Computed values

DFT-PBEsol gives rock salt SrSe (on the r2SCAN+rVV10 structure) (remark: on the structure from r²SCAN+rVV10, of the electrons alone, at long wavelengths) a refractive index of 2.31 and a birefringence of 0.000. As measured, it has a refractive index of 2.22 (at 589 nm).
revPBE predicts that cubic In2O3 (remark: of the electrons alone, at long wavelengths) has a refractive index of 2.25 and a birefringence of 0.000. In the lab, In2O3 (Ia-3) shows a refractive index of 2.08 (cubic, Tl2O3 type, at 589.3 nm).
DFT-HSE06 gives Nb2Mn4O9 (P-3c1) (on the r2SCAN structure) (remark: on the structure from r²SCAN, of the electrons alone, at long wavelengths) a refractive index of 2.17 and a birefringence of 0.0775.
DFT-HSE06 predicts that CdCl2-type NiCl2 (on the r2SCAN+U+rVV10 structure) (remark: on the structure from r²SCAN+U+rVV10, of the electrons alone, at long wavelengths) has a refractive index of 1.89 and a birefringence of 0.225.